Computed values

HSE06 gives Sc on Hf's site next to W on Hf's site in monoclinic HfO2 in P21/c (charge +2, spin 1/2, about C1 symmetry, nucleus: W with 7 O at 1.85 to 2.25 Å, part of the defect, 3.66 Å from the atom with the most spin) (remark: transition-metal guests' couplings missed their lab check; the PAW potential made test molecules' isotropic parts too large; the isotropic part lacks core polarization; in a test radical the isotropic part was over 25% off the all-electron value) a principal ¹⁸³W hyperfine value (smallest in size) of -0.71 MHz, a principal ¹⁸³W hyperfine value (middle in size) of -0.97 MHz and a principal ¹⁸³W hyperfine value (largest in size) of -1.17 MHz.